DD-PBE0 on HSE06 geometries gives the complex formed by F replacing O and La replacing Hf (F(O)–La(Hf)) in monoclinic HfO2 (charge -1, spin 1/2, on the O site with 3 Hf at a mean 2.08 Å, about C1 symmetry, nucleus: Hf with 7 O at 2.07 to 2.25 Å, 3.17 Å from the atom with the most spin) (remark: this charge is never the stable one) a net unpaired spin inside the atomic Voronoi polyhedron of 0.175 electrons.
r²SCAN on HSE06 geometries gives the complex formed by substitutional Au and vanadium in an interstitial position in c-Si (charge -1, spin 3/2, about C3v symmetry, nucleus: Si with 4 Si at 2.32 to 2.36 Å, 4.81 Å from the atom with the most spin, mean of 3 alike) (remark: sensitive to the k-mesh) a net unpaired spin inside the atomic Voronoi polyhedron of 0.018 electrons.
PBEsol on HSE06 geometries gives interstitial Au in 4H-SiC (P63mc) (4H polytype, charge +2, spin 1/2, about Cs symmetry, nucleus: Si with 4 C at 1.84 to 1.90 Å, 1 Au at 2.31 Å and 5 Si at 2.40 to 2.49 Å, part of the defect, 3.72 Å from the atom with the most spin) a net unpaired spin inside the atomic Voronoi polyhedron of 0.021 electrons.